PBE0-D3(BJ)//ωB97X-D3(BJ) predicts that the gas-phase ion-pair formation e⁻ + NiF(acac) → NiF⁺ + acac⁻ + e⁻ (acac: acetylacetonato) (remark: not checked against measurements) has a 0 K thermochemical limit for the reaction of 10.77 eV.
CCSD(T)//ωB97X-D3(BJ) predicts that the electron-induced dipolar dissociation of gaseous InF(OH)$_{2}$ into InF(OH)⁺ and OH⁻ (remark: not checked against measurements) has a 0 K thermochemical limit for the reaction of 10.11 eV.